DFT results

[PBEsol at r2SCAN's lattice] gallium phosphide, Be incorporated on the Ga sublattice (BeGa), charge -1, Td symmetry, local vibrational mode: the highest of 3, 3-fold degenerate: harmonic wavenumber (64-site cell, one k-point) = 516 cm-1